We ran MACE-MPA-0 (machine-learned potential) on Mn2CoSn (F-43m) (-2% biaxial strain in the (111) plane) and found that its minimum optical phonon frequency ω<sub>min</sub> at the Γ point (imaginary modes negative) is 149.0 1/cm.
When Nb<sub>3</sub>MoS<sub>8</sub> (R3m) is calculated with GFN1-xTB (tight binding) (remark: doubtful: it relaxed to a cell whose proportions differ from the given one's by over 8%), the minimum optical phonon frequency ω<sub>min</sub> at the Γ point (imaginary modes negative) is 103.8 1/cm.
When TaCoPtZn (I-4m2) is calculated with HSE06, the minimum optical phonon frequency ω<sub>min</sub> at the Γ point (imaginary modes negative) is 138.4 1/cm.
When TaZnGaMg (I-4m2) (in the TaZnGaAl lattice) is calculated with HSE06, the minimum optical phonon frequency ω<sub>min</sub> at the Γ point (imaginary modes negative) is 98.22 1/cm.
We ran PET-OMAD-S+D3(BJ) (machine-learned potential) on Mg<sub>2</sub>SSe (R-3m) (+0.5% (0001) biaxial strain) and found that its minimum optical phonon frequency ω<sub>min</sub> at the Γ point (imaginary modes negative) is 142.0 1/cm, its orientation-averaged phonon thermal conductivity at room temperature is 7.374 W m-1 K-1, its phonon thermal conductivity κ<sub>ph</sub> in the plane normal to c at room temperature is 7.018 W m-1 K-1, its c-axis κ<sub>lat</sub> at room temperature is 8.087 W m-1 K-1 and its directionally averaged lattice thermal conductivity at room temperature without isotope scattering is 7.631 W m-1 K-1.
When BeZnSeTe (Pmm2) (+3.6% uniaxial strain along [001]) is calculated with PBEsol, the minimum optical phonon frequency ω<sub>min</sub> at the Γ point (imaginary modes negative) is 77.09 1/cm, the orientation-averaged phonon thermal conductivity at room temperature is 17.76 W m-1 K-1 and the directionally averaged lattice thermal conductivity at room temperature without isotope scattering is 19.23 W m-1 K-1.
We ran MACE-MPA-0 (machine-learned potential) on Y<sub>2</sub>RuNiZn (Imm2) and found that its minimum optical phonon frequency ω<sub>min</sub> at the Γ point (imaginary modes negative) is 91.21 1/cm.
When NbPt (P2/m) is calculated with r2SCAN, the minimum optical phonon frequency ω<sub>min</sub> at the Γ point (imaginary modes negative) is 85.60 1/cm.
When NbTa<sub>4</sub> (I4/mmm) is calculated with PBEsol, the minimum optical phonon frequency ω<sub>min</sub> at the Γ point (imaginary modes negative) is 70.78 1/cm, the ab-plane electron-phonon resistivity at room temperature is 14.70 μΩ-cm, the c-axis resistivity due to electron-phonon scattering at room temperature is 17.18 μΩ-cm, the electron-phonon interaction constant lambda is 0.983 and the 300 K electron mean free path is 3.187 nm.
We ran PBEsol on MgFeF<sub>6</sub> (R-3) (+2.4% biaxial (0001) strain at constant perpendicular cell length) and found that its minimum optical phonon frequency ω<sub>min</sub> at the Γ point (imaginary modes negative) is -164.2 1/cm.
We ran PET-MAD-S 1.6 (machine-learned potential) on Rb<sub>2</sub>NbF<sub>4</sub> (I4/mmm) and found that its minimum optical phonon frequency ω<sub>min</sub> at the Γ point (imaginary modes negative) is -33.69 1/cm.
When RuRh<sub>3</sub> (Pmmm) is calculated with LDA, the minimum optical phonon frequency ω<sub>min</sub> at the Γ point (imaginary modes negative) is 154.8 1/cm.
When WSnS<sub>2</sub>Se<sub>2</sub> (P-3m1) is calculated with r2SCAN+rVV10, the minimum optical phonon frequency ω<sub>min</sub> at the Γ point (imaginary modes negative) is 25.66 1/cm.
We ran rVV10 on Ge<sub>2</sub>BiSbS<sub>5</sub> (R3m) and found that its minimum optical phonon frequency ω<sub>min</sub> at the Γ point (imaginary modes negative) is 29.23 1/cm.
We ran PBEsol on Tl<sub>3</sub>SO<sub>4</sub>F (P-43m) (in the Cs<sub>3</sub>SO<sub>4</sub>F lattice) and found that its minimum optical phonon frequency ω<sub>min</sub> at the Γ point (imaginary modes negative) is -102.4 1/cm.
When SrPdCu<sub>4</sub> (P-6m2) is calculated with PET-OMat-S (machine-learned potential), the minimum optical phonon frequency ω<sub>min</sub> at the Γ point (imaginary modes negative) is 76.08 1/cm.
We ran PET-MAD-S 1.6 (machine-learned potential) on Pd<sub>9</sub>AlIn<sub>2</sub> (Immm) and found that its minimum optical phonon frequency ω<sub>min</sub> at the Γ point (imaginary modes negative) is 65.70 1/cm.
We ran r2SCAN on zinc-blende magnesium selenide (-0.75% (110) biaxial strain) and found that its minimum optical phonon frequency ω<sub>min</sub> at the Γ point (imaginary modes negative) is 276.8 1/cm, its orientation-averaged phonon thermal conductivity at room temperature is 27.24 W m-1 K-1 and its directionally averaged lattice thermal conductivity at room temperature without isotope scattering is 30.13 W m-1 K-1.
We ran SevenNet-0 (machine-learned potential) on Sc<sub>3</sub>Zn<sub>2</sub>Ga (P4/mmm) and found that its minimum optical phonon frequency ω<sub>min</sub> at the Γ point (imaginary modes negative) is 73.19 1/cm.
We ran MACE-MPA-0 (machine-learned potential) on Rb<sub>2</sub>AgInBr<sub>4</sub> (P2/m) and found that its minimum optical phonon frequency ω<sub>min</sub> at the Γ point (imaginary modes negative) is -33.80 1/cm.
We ran HSE06 on HfSn<sub>2</sub>O<sub>6</sub> (P-31m) (uniaxially strained by +2.4% along [0001]) and found that its minimum optical phonon frequency ω<sub>min</sub> at the Γ point (imaginary modes negative) is 109.9 1/cm.
When Hf<sub>2</sub>TiCoV<sub>4</sub>Ge<sub>4</sub> (Amm2) (at 10 GPa) is calculated with PBEsol, the minimum optical phonon frequency ω<sub>min</sub> at the Γ point (imaginary modes negative) is -61.65 1/cm.
When cubic perovskite rubidium magnesium chloride (-1% (110) biaxial strain) is calculated with r2SCAN+D4, the minimum optical phonon frequency ω<sub>min</sub> at the Γ point (imaginary modes negative) is 74.70 1/cm, the average high-frequency dielectric constant is 2.735 and the directionally averaged long-wavelength refractive index is 1.654.
When Ga4AlSb5 (R3m) is calculated with PBEsol, the minimum optical phonon frequency ω<sub>min</sub> at the Γ point (imaginary modes negative) is 31.97 1/cm, the orientation-averaged phonon thermal conductivity at room temperature is 25.67 W m-1 K-1, the phonon thermal conductivity κ<sub>ph</sub> in the plane normal to c at room temperature is 27.63 W m-1 K-1, the c-axis κ<sub>lat</sub> at room temperature is 21.76 W m-1 K-1 and the directionally averaged lattice thermal conductivity at room temperature without isotope scattering is 26.21 W m-1 K-1.
When Rb<sub>2</sub>Ga<sub>2</sub>SiGe (P-6m2) (+3% (0001) biaxial strain) is calculated with PBEsol, the minimum optical phonon frequency ω<sub>min</sub> at the Γ point (imaginary modes negative) is 41.94 1/cm.
When CdHg<sub>3</sub>ZnSe<sub>5</sub> (Imm2) (at 8 GPa) is calculated with Stillinger-Weber (force field), the minimum optical phonon frequency ω<sub>min</sub> at the Γ point (imaginary modes negative) is 41.02 1/cm.
We ran PBEsol on Ag2HgSiSe4 (Pmn21) (on the lattice of Ag2HgSiS4) and found that its minimum optical phonon frequency ω<sub>min</sub> at the Γ point (imaginary modes negative) is -26.23 1/cm.
We ran r2SCAN on CaAuCd3 (I4mm) and found that its minimum optical phonon frequency ω<sub>min</sub> at the Γ point (imaginary modes negative) is 59.80 1/cm.
We ran EAM (force field) on MoPt<sub>2</sub>Au<sub>2</sub> (P-3m1) (uniaxial [1-100] strain of +2%, laterally clamped) and found that its minimum optical phonon frequency ω<sub>min</sub> at the Γ point (imaginary modes negative) is 25.64 1/cm.
We ran LDA on Rb<sub>2</sub>NaP (P6<sub>3</sub>/mmc) (-1.5% (0001) biaxial strain) and found that its minimum optical phonon frequency ω<sub>min</sub> at the Γ point (imaginary modes negative) is 53.28 1/cm.
We ran SevenNet-l3i5 (machine-learned potential) on BaPbCdO<sub>2</sub>Cl<sub>2</sub> (Cm) and found that its minimum optical phonon frequency ω<sub>min</sub> at the Γ point (imaginary modes negative) is 47.26 1/cm.
When orthorhombic MgSiN2 (Pna21) (-0.8% biaxial strain in the (001) plane) is calculated with r2SCAN, the minimum optical phonon frequency ω<sub>min</sub> at the Γ point (imaginary modes negative) is 219.3 1/cm, the average high-frequency dielectric constant is 4.061 and the directionally averaged long-wavelength refractive index is 2.015.